Simulation summary

tetragonal CuInTe2(110) with a cubic C(110) overlayer / r²SCAN+rVV10 / shortest interatomic distance across the interface: 1.98 Å
Pnma ZrPtGe(001) on R3m InSe(0001) / r²SCAN+rVV10 with HSE06 band edges (remark: this method failed a lab check: a barrier's change between two metals on one substrate) / electron injection barrier: -0.20 eV / hole injection barrier: 1.32 eV
monoclinic TaSe3(10-1) with a tetragonal Sn(110) overlayer / r²SCAN+rVV10 / work of interfacial separation: 0.53 J/m² / shortest interatomic distance across the interface: 2.89 Å / ΔΦ (film relative to the substrate): -0.69 eV
R-3m YOF(0001) on monolayer WS2 / r²SCAN+rVV10 (remark: this method missed its lab check) / clamped-ion relative permittivity of the film in the thickness direction: 3.11
crystalline AlW on top of a-Al2O3, with 2 interfacial O atoms per nm² / r²SCAN with HSE06 band edges (remark: a learned potential made the glass; doubtful) / hole injection barrier: 4.379 eV
cubic TaC(100) with a tetragonal HfO2(001) (distorted by relaxation) overlayer / r²SCAN+rVV10 (remark: this method missed its lab check) / static relative permittivity of the film normal to the interface: 18.6
hexagonal LiO(11-20) with a cubic InAs(110) overlayer / r²SCAN+rVV10 / work of interfacial separation: 0.63 J/m² / shortest interatomic distance across the interface: 2.26 Å / potential step due to the interface dipole: 1.46 eV
monoclinic La2SiO5(100) with a monoclinic HgCdO2(11-1) overlayer / r²SCAN+rVV10 / work of interfacial separation: 0.77 J/m² / shortest interatomic distance across the interface: 2.23 Å / potential step due to the interface dipole: 0.66 eV